Crystal  Space group  System  Functional  Remark  Formation energy [eV]
GeSe₂  -  neutral selenium-on-germanium antisite in a sheet, supercell of 36 atoms, under selenium-rich conditions  PET-MAD-S 1.6 (machine-learned potential)  -  1.79
ScAlN₂  C2/m  neutral aluminum-on-scandium antisite, +1% biaxial strain in the (11-20) plane (cubic {110}), 36-atom supercell, referenced to the pure elements  LDA  doubtful: it includes the strain energy of another functional's geometry  2.09
MgZn2O3  P3m1  neutral Zn vacancy (site 2 of 4), 36-atom cell, from the pure elements  GGA-PBEsol  -  5.65
Ru₄GeSi₃  R3  neutral hydrogen interstitial defect, 32-atom simulation cell, with respect to the elemental phases  GGA-PBEsol  -  0.55
w-BN  P63mc  neutral H interstitial, 36-atom cell, B-rich  SevenNet-0+D3(BJ) (machine-learned potential)  -  1.41
Nb₅CN₄  I4/m  neutral oxygen interstitial defect, 30-atom simulation cell, with respect to the elemental phases  GGA-PBEsol  -  1.31
Hf3ZrN4  Pm-3m  neutral Hf vacancy, 32-atom cell, from the pure elements  PET-MAD-S 1.6 (machine-learned potential)  -  1.81
trirutile MgSb₂O₆  -  neutral oxygen monovacancy (site 1 of 2), 36-atom simulation cell, with respect to the elemental phases  revTPSS  doubtful: it includes the strain energy of another functional's geometry  3.77
2H-MoS₂  -  neutral hydrogen interstitial defect, +2.4% biaxial (0001) strain, 24-atom supercell, Mo-rich conditions  LDA  doubtful: it includes the strain energy of another functional's geometry  1.20
CaSc2CO2  I4/mmm  neutral Ca vacancy, 30-atom cell, from the pure elements  SevenNet-l3i5 (machine-learned potential)  -  2.84
Mg₄SSe₃  R3m  neutral sulfur monovacancy, 32-atom simulation cell, with respect to the elemental phases  LDA  -  4.50
B2 RuAl  Pm-3m  neutral ruthenium monovacancy, supercell of 32 atoms, under aluminum-rich conditions  r²SCAN  -  0.25